Simulation summary

* Si(111) with a monolayer of H (one on each outermost Si atom), etch step (*Si)Si(OH)3 + H2O(g) + H2O(g) → *SiH + H2O(g) + Si(OH)4(g) (H2O breaking the last Si-Si back bond, with a second H2O as the proton's relay; once the site has reacted with 2 H2O), periodic slab with a lateral area of 1.15 nm²: HSE06-D3(BJ)//r2SCAN+rVV10 with a CCSD(T) cluster correction (remark: r2SCAN+rVV10 missed its lab check on barriers; may include the relief of strain in an etched pit) reverse barrier (from an intermediate) 2.66 eV